DFT results

compound & space group & system & functional & remark & result \\
\hline
bixbyite In$_{2}$O$_{3}$ & Ia$\bar{3}$ & V$_{\mathrm{O}}$, charge +1, spin 1/2, about C1 symmetry, nucleus: In with 6 O at 2.17 to 2.28 Å, 3.36 Å from the atom with the most spin & r²SCAN on HSE06 geometries & probably depends on the cell's size & ¹¹⁵In nuclear quadrupole coupling constant 165 MHz; Voronoi atomic spin population ρ 0.007 electrons \\
InGaZnO$_{4}$ & P2/m & V$_{\mathrm{Zn}}$–Sn$_{\mathrm{Ga}}$, Ga and Zn ordered in rows, charge 0, spin 1/2, about C1 symmetry, nucleus: In with 6 O at 2.13 to 2.22 Å, 2.22 Å from the atom with the most spin, the higher in isotropic coupling's size of 2 such & HSE06 hybrid DFT & this charge is never the stable one & ¹¹⁵In nuclear quadrupole coupling constant 195 MHz; electric field gradient asymmetry parameter 0.64; Voronoi atomic spin population ρ -0.006 electrons; s-projected spin magnetization within the atom's PAW sphere -0.007 electrons; p-orbital spin population in the atom's PAW sphere -0.006 electrons; d-orbital spin population in the atom's PAW sphere 0.004 electrons \\